Task: estimate the TASK on r²SCAN geometries result for SrTiO3 in the cubic Pm-3m structure with 3.7% of the Ti atoms replaced by Mo (6.2×10²⁰ cm⁻³) (periodic array of neutral dopants, at the undoped r2SCAN lattice, site symmetry 4/mmm, no spin-orbit coupling) (remark: not checked against measurements; another form is close in energy, and other methods may prefer it).
Answer: calculated band center of the lowest spin-majority impurity band in the band gap, measured from the valence band maximum 2.26 eV, calculated lower edge of the lowest majority-spin in-gap impurity band relative to the VBM 2.10 eV, calculated EIB,top − E_VBM for the lowest majority-spin in-gap impurity band 2.35 eV, electron filling of the lowest-lying majority-spin impurity band within the bandgap 97 %, molybdenum share of the lowest majority-spin impurity-derived band in the band gap 57 % and projection onto Mo's neighbours of the lowest-lying spin-majority in-gap impurity band 15 %

Q: What does CCSD(T)//ωB97X-D3(BJ) give for the gas-phase dissociative ionization e⁻ + MgCp2 → MgCp⁺ + Cp + 2 e⁻ (remark: not checked against measurements)?
A: The thermodynamic energy threshold E_thr at 0 K is 10.10 eV.

Task: estimate the r²SCAN+rVV10 result for the reaction Si-O + HCl → Si-Cl + H-O of one molecule with one Si-O bond in BSG dielectric containing four boron atoms per 15 silicon atoms (represented by Si30B8O72) (at one 1.62 Å bond picked as typical, with the attacked Si bonded to 4 O, and the leaving O to 2 Si at an angle of 151° to the bond, before the molecule comes) (remark: the glass is a bond-switching model).
Answer: Bader atomic charge Q of the attacked silicon centre 3.26 e and net Bader charge on the departing O -1.64 e

Task: estimate the PBEsol on r²SCAN geometries result for an added Bi atom in a-Ru50Ti50 (relaxed from the largest voids, mean over sites) (remark: not checked against measurements; a learned potential made the glass).
Answer: insertion energy relative to bulk Bi 1.12 eV

Q: What does r²SCAN give for an ordered alloy with Zn substituting for 1 of 16 Mo atoms in Mo [Im-3m] (neutral Mo15Zn cell of symmetry Pm-3m, in tension along [100], other stresses relaxed)?
A: The volumetric strain at a tensile strain of 1% is 0.4 %, the volumetric strain at a tensile strain of 2.5% is 1.1 %, the volumetric strain at a tensile strain of 5% is 2.1 %, the volumetric strain at a tensile strain of 7.5% is 3.1 %, the volumetric strain at a tensile strain of 10% is 4.0 % and the volumetric strain at a tensile strain of 12.5% is 4.5 %.

Q: What does HSE06-D3(BJ)//r²SCAN+rVV10 give for the ligand transfer O* + Hacnac → O-H* + acnac* (acnac = 4-iminopent-2-en-2-olate), which hands acnac to a top Ti atom (originally bonded to 5 O) on pristine rutile TiO2(110) (1.15 nm² cell) (remark: not checked against measurements; sensitive to the slab's thickness)?
A: The binding energy of the reactant on the surface before reaction (negative if bound) is -2.13 eV and the energy of reaction, separated reactants to product is -1.87 eV.

Q: What does ωB97M-V/SMD//B3LYP-D4 give for the [Ga(OH)3-OSi(OH)3]⁻ + OH⁻ reaction (Ga–O bond cleavage, aqueous, cluster model of Ga silicate) (3 further explicit waters, etchant at 1 mol/L, hydrolysis) (remark: this method missed its lab check; continuum solvation is poor at so high a charge; the metal has fewer neighbors than in many solids, so may react far more easily than its film; the metal may hold too few waters; ωB97M-V's barriers on metals are below measured ones; forms with a further bridge, which can be much lower, were left out)?
A: The gas-phase electronic energy term in the Gibbs free energy barrier ΔG‡ at 25 °C is 45.9 kJ/mol, the continuum solvation contribution to ΔG‡ at 25 °C is -16.3 kJ/mol, the zero-point energy contribution to the Gibbs free energy of activation at 25 °C is -4.3 kJ/mol, the thermal enthalpy contribution to the Gibbs free energy of activation at 25 °C is -1.1 kJ/mol and the −TΔS‡ at 25 °C is 5.1 kJ/mol.

Task: estimate the LAK on r²SCAN geometries result for Si-substituted AlSb (F-43m, Sb-site dopant fraction 6.25%, dopant concentration 1.1×10²¹ cm⁻³) (periodic array of neutral dopants, at the undoped r2SCAN+rVV10 lattice, no spin-orbit coupling) (remark: not checked against measurements).
Answer: cell volume times rms matrix element of the dopant potential between valence states separated by 0.72 Å⁻¹ and lying 0.22 eV from the band edge 29 eV Å³